{"compound": "oxygen-deficient m-Hf0.5Zr0.5O2, S.G. P21/c, 1.56% of the oxygen sublattice vacant without charge compensation", "system": "polar-phase (111) in-plane lattice, ε∥ = -2%, this phase in its lowest-energy epitaxial orientation, single quasirandom Hf16Zr16O63 supercell", "method": "r²SCAN+rVV10", "remark": "the monoclinic phase is strongly distorted", "mean Bader charge of O [e]": -1.35}
{"compound": "Ce-alloyed polar Pca2₁ HfO2 with Ce on 12.5% of cation sites", "system": "(001) film, 0% epitaxial strain, one Hf28Ce4O64 SQS supercell", "method": "r²SCAN+rVV10", "mean Bader charge of O [e]": -1.34}